DFT results

formula; symmetry; system; theory; result
LaMnRuP2; C2; -; SevenNet-l3i5 (machine-learned potential); "Hill-averaged shear modulus GH 33.97 GPa; aggregate Young's modulus Y (VRH) 90.36 GPa; maximum zone-centre vibrational frequency of the computational cell 366.5 cm^-1; energy relative to the ordered I-4m2 structure -21.29 meV atom⁻¹; Poisson's ratio (Hill) 0.330; longitudinal wave velocity of the polycrystalline aggregate 4.408 km s⁻¹"
MnNSSc; P4/mmm, No. 123; -; PET-OMat-S (machine-learned potential); "Hill-averaged shear modulus GH 77.34 GPa; aggregate Young's modulus Y (VRH) 184.4 GPa; elastic constant C11 244.9 GPa; elastic constant C12 50.66 GPa; elastic constant C13 32.50 GPa; elastic constant C33 187.2 GPa"
lithium strontium oxide (Li2SrO2); P-3m1, No. 164; -; MACE-MPA-0 (machine-learned potential); "Hill-averaged shear modulus GH 44.87 GPa; aggregate Young's modulus Y (VRH) 111.8 GPa; elastic constant C11 118.1 GPa; elastic constant C12 36.70 GPa; elastic constant C13 47.94 GPa; elastic constant C33 170.1 GPa"
ytterbium ruthenium oxide (YbRuO3); Pnma, No. 62; -; MACE-MPA-0 (machine-learned potential); "Hill-averaged shear modulus GH 56.01 GPa; aggregate Young's modulus Y (VRH) 153.5 GPa; Poisson's ratio (Hill) 0.370; longitudinal wave velocity of the polycrystalline aggregate 5.331 km s⁻¹; polycrystalline transverse sound velocity 2.423 km s⁻¹; Debye characteristic temperature from elastic data 363.3 K"
Cd4Se2STe; I-42m; -; PET-OMat-S (machine-learned potential); "Hill-averaged shear modulus GH 14.91 GPa; aggregate Young's modulus Y (VRH) 40.20 GPa; elastic constant C11 55.80 GPa; elastic constant C12 38.50 GPa; elastic constant C13 38.41 GPa; elastic constant C33 55.19 GPa"
titanium tantalum vanadium carbide (TiTa2VC3); R3m, No. 160; -; PET-OMat-S (machine-learned potential); "Hill-averaged shear modulus GH 97.08 GPa; aggregate Young's modulus Y (VRH) 254.4 GPa; elastic constant C11 445.8 GPa; elastic constant C12 137.2 GPa; elastic constant C13 119.9 GPa; elastic constant C33 376.6 GPa"
zirconium niobium indium carbide (ZrNbInC); P-3m1, No. 164; -; MACE-MPA-0 (machine-learned potential); "Hill-averaged shear modulus GH 77.90 GPa; aggregate Young's modulus Y (VRH) 198.3 GPa; elastic constant C11 254.7 GPa; elastic constant C12 99.27 GPa; elastic constant C13 90.05 GPa; elastic constant C33 242.7 GPa"
ordered Ba0.5Sr0.5Te; P4/mmm, No. 123; -; LDA; "Hill-averaged shear modulus GH 20.92 GPa; aggregate Young's modulus Y (VRH) 52.80 GPa; elastic constant C11 63.49 GPa; elastic constant C12 37.72 GPa; elastic constant C13 9.66 GPa"
iridium lithium mercury germanide (Ir8Li3HgGe4); I4/mmm, No. 139; -; PET-OMAD-S (machine-learned potential); "Hill-averaged shear modulus GH 68.64 GPa; aggregate Young's modulus Y (VRH) 181.2 GPa; elastic constant C11 305.1 GPa; elastic constant C12 163.0 GPa; elastic constant C13 124.6 GPa; elastic constant C33 170.7 GPa"
cadmium lead arsenide (CdPbAs2); I-42d, No. 122; -; optB88-vdW; "Hill-averaged shear modulus GH 16.80 GPa; aggregate Young's modulus Y (VRH) 44.38 GPa; elastic constant C11 54.88 GPa; elastic constant C12 35.04 GPa; elastic constant C13 34.07 GPa; elastic constant C33 55.87 GPa"
potassium iridium selenide (KIrSe2); P-3m1, No. 164; lattice fixed to that of KIrS2; SevenNet-0 (machine-learned potential); "Hill-averaged shear modulus GH 27.66 GPa; aggregate Young's modulus Y (VRH) 74.69 GPa; elastic constant C11 131.2 GPa; elastic constant C12 83.35 GPa; elastic constant C13 59.35 GPa; elastic constant C33 98.39 GPa"
Sc2InSbO6; R3; on the lattice of Sc2BiSbO6; PBEsol; "Hill-averaged shear modulus GH 47.40 GPa; aggregate Young's modulus Y (VRH) 115.8 GPa; elastic constant C11 162.2 GPa; elastic constant C12 56.35 GPa; elastic constant C13 23.46 GPa"
intermetallic PdPt2Al; P4/mmm, No. 123; -; EAM (force field); "Hill-averaged shear modulus GH 58.70 GPa; aggregate Young's modulus Y (VRH) 162.3 GPa; elastic constant C11 285.4 GPa; elastic constant C12 202.5 GPa; elastic constant C13 202.6 GPa; elastic constant C33 278.6 GPa"
intermetallic BaAgNiAl5; Imm2, No. 44; -; PET-OMat-S (machine-learned potential); "Hill-averaged shear modulus GH 42.99 GPa; aggregate Young's modulus Y (VRH) 105.7 GPa; Poisson's ratio (Hill) 0.230; longitudinal wave velocity of the polycrystalline aggregate 5.152 km s⁻¹; polycrystalline transverse sound velocity 3.052 km s⁻¹; Debye characteristic temperature from elastic data 372.4 K"
ordered Ba0.5Sr0.5Sc2O4; P1, No. 1; -; MACE-MPA-0 (machine-learned potential); "Hill-averaged shear modulus GH 19.06 GPa; aggregate Young's modulus Y (VRH) 49.83 GPa; Poisson's ratio (Hill) 0.307; longitudinal wave velocity of the polycrystalline aggregate 4.483 km s⁻¹; polycrystalline transverse sound velocity 2.366 km s⁻¹; Debye characteristic temperature from elastic data 297.4 K"
Ca6I6O2S; P-31m, No. 162; -; SevenNet-l3i5+D3(BJ) (machine-learned potential); "Hill-averaged shear modulus GH 10.47 GPa; aggregate Young's modulus Y (VRH) 27.67 GPa; elastic constant C11 54.18 GPa; elastic constant C12 28.48 GPa; elastic constant C13 9.99 GPa; elastic constant C33 37.86 GPa"